{"formula": "Na₆OPo₂", "sg": "P3̄m1, #164", "xc": "r²SCAN", "density [g/cm³]": 4.281, "mean distance to the nearest neighbour [Å]": 2.516, "lattice constant a [Å]": 6.909, "lattice constant c [Å]": 5.366, "mean distance from the Na site to its first shell of neighbours [Å]": 2.278}
{"formula": "SrBi2ZrO6", "sg": "R3", "case": "at 6 GPa", "xc": "GGA-PBEsol", "static permittivity": 29.7}
{"formula": "Sc₃Al₃P₂O₆", "sg": "C2/m, #12", "xc": "r²SCAN", "energy of formation [eV per atom]": -2.56}
{"formula": "gallium monosulfide (GaS)", "sg": "P6₃/mmc, #194", "xc": "r2SCAN+rVV10", "volume [Å³ per atom]": 17.8}
{"formula": "InGaScAsS₃", "sg": "Cm, #8", "xc": "DSH", "computed band gap [eV]": 1.91}
{"formula": "Fr₂YInI₆", "sg": "Fm3̄m, #225", "xc": "SOGGA11", "lowest optical phonon at the zone centre (negative if imaginary) [cm⁻¹]": -54.41, "mean electronic relative permittivity": 2.869, "long-wavelength refractive index (mean over directions)": 1.694, "birefringence (extraordinary less ordinary index)": 0.000}
{"formula": "Cs₂Cd₂SSe₂", "sg": "C2/m, #12", "case": "on the lattice of Rb2Cd2SSe2", "xc": "RS-DDH", "computed band gap [eV]": 2.97}
{"formula": "Ti₃LiAl₂", "sg": "Cmmm, #65", "xc": "r²SCAN", "density of states within about 0.2 eV of the Fermi level [states/eV per atom]": 0.934, "Drude plasma energy (mean over directions) [eV]": 3.482, "resistivity times mean free path, ρλ (mean over directions) [10⁻¹⁶ Ω m²]": 12.28}
{"formula": "InGa₃PSb₃", "sg": "R3m, #160", "xc": "DFT-LDA", "density of states within about 0.4 eV of the Fermi level [states/eV per atom]": 0.061}
{"formula": "TiIr₂In", "sg": "I4/mmm, #139", "case": "on the lattice of HfIr2In", "xc": "PBEsol+DMFT", "largest lasting moment of a d shell in the paramagnet [μB]": 0.000, "largest instantaneous moment of a d shell [μB]": 1.511, "mass enhancement of the quasiparticles": 1.058}
{"formula": "PbMgSnS₃", "sg": "Imm2, #44", "xc": "revTPSS", "remark": "doubtful: the gap is so narrow that the bands may be inverted", "mean electron mass [electron masses]": 0.24}
{"formula": "Ta₂Co₃Cu", "sg": "R3̄m, #166", "xc": "r²SCAN", "remark": "doubtful: the cells may be in different spin or electronic states, so their differences needn't come from the stated change", "density of states within about 0.2 eV of the Fermi level [states/eV per atom]": 0.899, "shear modulus (Hill average) [GPa]": 125.1, "Young's modulus (Hill average) [GPa]": 322.5, "elastic constant C11 [GPa]": 441.1, "elastic constant C12 [GPa]": 155.4, "elastic constant C13 [GPa]": 162.8}